First-principles data

PBE0-D3(BJ) predicts that the gas-phase reaction SnH3(OiPr) → SnH4 + Me2CO (remark: not checked against measurements) has a one-step enthalpy of the transition state relative to the reactants at 298 K of 194.8 kJ/mol and a one-step activation entropy at 298 K and 1 bar of -12 J/(mol K).

PBE0-D3(BJ) predicts that the gas-phase reaction InH2Br → InH + HBr (remark: not checked against measurements) has a one-step enthalpy of the transition state relative to the reactants at 298 K of 163.3 kJ/mol and a one-step activation entropy at 298 K and 1 bar of 8 J/(mol K).

CCSD(T)//PBE0-D3(BJ) gives the gas-phase reaction MoO2(acac)2 → MoO2(CH3C(O)CHC(CH2)O) + Hacac (Hacac: acetylacetone (enol), acac: acetylacetonate) (remark: the same calculation in ωB97M-V missed its lab check on main-group barriers; the saddle lies below the separated products) an Eyring activation enthalpy at 298 K (single step) of 177.1 kJ/mol.

ωB97M-V//PBE0-D3(BJ) predicts that the gas-phase reaction cod → cyclo[CH2CHCHCH2CHCHCHCH] + H2 (cod: 1,5-cyclooctadiene) (remark: this method missed its lab check on main-group barriers) has an Eyring activation enthalpy at 298 K (single step) of 284.0 kJ/mol.